Computed values

Formula	Space group	Case	lab value	Theory	Remark	Formation energy [eV atom⁻¹]
ZrSeS2	Pm	sheet, 1 monolayer	-	PET-OMAD-S+D3(BJ) (machine-learned potential)	-	-1.2
Ga2SeS	P-3m1	-	-	GGA-PBE	doubtful: it includes the strain energy of another functional's geometry	-0.6
Sc3InN4	P21/m	-	-	PET-OMat-S (machine-learned potential)	-	-1.4
B20 NiSi	P213	-	NiSi (Pnma): formation enthalpy = -89.6 kJ/mol (298 K)	WC	doubtful: it includes the strain energy of another functional's geometry	-0.5
Al7P3As4	C2	-	-	PET-OMat-S (machine-learned potential)	-	-0.5
Ge2SnSiO8	P1	-	-	RPBE	doubtful: it includes the strain energy of another functional's geometry	-1.7
NbWS4	Cm	sheet, 1 layer	-	GGA-PBE	doubtful: it includes the strain energy of another functional's geometry	-0.9
1T-TaSe2	-	sheet, 1 monolayer	-	optB88-vdW	-	-0.7
SnGeSi14	Cm	-	-	PET-OMat-S (machine-learned potential)	-	0.1
W4S3Se2Te3	Pm	-	-	r2SCAN+rVV10	-	-0.5
NaLiMg2V2O8	Amm2	-	-	GGA-PBE	-	-2.5
FeCoSeTe	Pmm2	-	-	DFT-LDA	doubtful: it includes the strain energy of another functional's geometry	-0.1